DFT results

* bare molybdenum(110), reaction [C4H9O3P]H* + MoCl5 → [C4H9O3P]MoCl4* + HCl at a full inhibitor layer of butylphosphonic acid (bound by BuPO3H2 → PC4H10O3* + ½ H2; 5.9 per nm²), less one molecule per cell,, 1.54 nm² supercell: rev-vdW-DF2//r2SCAN+rVV10 (remark: not checked against measurements; the reference layer relaxed to a lower form) reaction energy (from the separated reactants to the separated products) 0.48 eV
* Ru(0001) at full monolayer H* coverage on fcc sites, reaction MoO2Cl2 → MoOCl2* + O*, 1.01 nm² supercell: rev-vdW-DF2//r2SCAN+rVV10 (remark: not checked against measurements) reaction energy (from the separated reactants to the adsorbed products, with the surface annealed) 0.45 eV